First-principles data

At the r2SCAN level, the TaNiB(1 1 1) surface (Cmcm, no. 63) (remark: on (111), C next to Ta, H to B and Ta) shows an activation barrier Ea for CH4(ads) dissociation calculated with the r2SCAN functional of 0.77 eV, a CH4 dissociation barrier starting from the gas-phase molecule at the r2SCAN level of 0.47 eV, a final-state energy for CH4 dissociation onto adjacent sites (r2SCAN) of -0.24 eV and an energy of the CH4 dissociation transition state with the r2SCAN functional of 0.47 eV.
At the r2SCAN level, the Mg14Rh6IrCu21(1 1 1) surface (P-1, no. 2) (remark: on the IrCu20 side of (111), next to Ir) shows an activation barrier Ea for CH4(ads) dissociation calculated with the r2SCAN functional of 0.44 eV, a CH4 dissociation barrier starting from the gas-phase molecule at the r2SCAN level of 0.32 eV and an energy of the CH4 dissociation transition state with the r2SCAN functional of 0.32 eV.
According to r2SCAN, the Sr10Al4Si6O(0 0 1) surface (Immm, no. 71) (remark: on (001), C next to Sr, H to Si and Sr) has an activation barrier Ea for CH4(ads) dissociation calculated with the r2SCAN functional of 1.19 eV, a CH4 dissociation barrier starting from the gas-phase molecule at the r2SCAN level of 1.06 eV and an energy of the CH4 dissociation transition state with the r2SCAN functional of 1.06 eV.
At the r2SCAN level, the (0001) surface of Sc5Ge3 (P63/mcm) (remark: on (0001), next to Sc) shows an activation barrier Ea for CH4(ads) dissociation calculated with the r2SCAN functional of 0.96 eV, a CH4 dissociation barrier starting from the gas-phase molecule at the r2SCAN level of 0.60 eV, a final-state energy for CH4 dissociation onto adjacent sites (r2SCAN) of -0.65 eV and an energy of the CH4 dissociation transition state with the r2SCAN functional of 0.60 eV.
At the r2SCAN level, the (0001) surface of ScAlO3 (R-3) (remark: on (0001), C next to Sc, H to O) shows an activation barrier Ea for CH4(ads) dissociation calculated with the r2SCAN functional of 1.16 eV and a final-state energy for CH4 dissociation onto adjacent sites (r2SCAN) of 0.68 eV.
At the r2SCAN level, the Li3IrPd4Cd4In4(1 1 0) surface (P-43m, no. 215) (remark: on the LiIrPd2Cd2In2 side of (110), next to Ir) shows an activation barrier Ea for CH4(ads) dissociation calculated with the r2SCAN functional of 0.97 eV, a CH4 dissociation barrier starting from the gas-phase molecule at the r2SCAN level of 0.90 eV, a final-state energy for CH4 dissociation onto adjacent sites (r2SCAN) of 0.34 eV and an energy of the CH4 dissociation transition state with the r2SCAN functional of 0.90 eV.
According to r2SCAN, the (0001) surface of Y5Ge3 (P63/mcm) (remark: on (0001), next to Y) has an activation barrier Ea for CH4(ads) dissociation calculated with the r2SCAN functional of 0.99 eV, a CH4 dissociation barrier starting from the gas-phase molecule at the r2SCAN level of 0.69 eV, a final-state energy for CH4 dissociation onto adjacent sites (r2SCAN) of -0.85 eV and an energy of the CH4 dissociation transition state with the r2SCAN functional of 0.69 eV.
According to r2SCAN, the Al6C3N2(0001) surface (R-3m, no. 166) (remark: on (0001), C next to Al, H to Al and C) has an activation barrier Ea for CH4(ads) dissociation calculated with the r2SCAN functional of 1.40 eV, a CH4 dissociation barrier starting from the gas-phase molecule at the r2SCAN level of 1.33 eV and an energy of the CH4 dissociation transition state with the r2SCAN functional of 1.33 eV.
According to r2SCAN, the MgAl2SiN4(0 1 0) surface (Pc, no. 7) (remark: on (010), C nearest to Al, H to N) has an activation barrier Ea for CH4(ads) dissociation calculated with the r2SCAN functional of 0.55 eV, a CH4 dissociation barrier starting from the gas-phase molecule at the r2SCAN level of 0.32 eV and an energy of the CH4 dissociation transition state with the r2SCAN functional of 0.32 eV.
At the r2SCAN level, the (100) surface of Er10ZrCoNi7Bi11 (P1) (remark: on the first side of (100), C next to Ni, H to Er and Ni) shows an activation barrier Ea for CH4(ads) dissociation calculated with the r2SCAN functional of 0.59 eV, a CH4 dissociation barrier starting from the gas-phase molecule at the r2SCAN level of 0.37 eV, a final-state energy for CH4 dissociation onto adjacent sites (r2SCAN) of 0.03 eV and an energy of the CH4 dissociation transition state with the r2SCAN functional of 0.37 eV.
At the r2SCAN level, the Sr4Ti4O11(1 0 0) surface (Amm2, no. 38) (remark: on (100), C next to Sr, H to Sr and Ti) shows an activation barrier Ea for CH4(ads) dissociation calculated with the r2SCAN functional of 1.23 eV, a CH4 dissociation barrier starting from the gas-phase molecule at the r2SCAN level of 1.03 eV and an energy of the CH4 dissociation transition state with the r2SCAN functional of 1.03 eV.
According to r2SCAN, the Sc5CoGa2(1 0 0) surface (Pbam, no. 55) (remark: on (100), C next to Sc, H to Co and Sc) has an activation barrier Ea for CH4(ads) dissociation calculated with the r2SCAN functional of 0.80 eV, a CH4 dissociation barrier starting from the gas-phase molecule at the r2SCAN level of 0.61 eV, a final-state energy for CH4 dissociation onto adjacent sites (r2SCAN) of -0.98 eV and an energy of the CH4 dissociation transition state with the r2SCAN functional of 0.61 eV.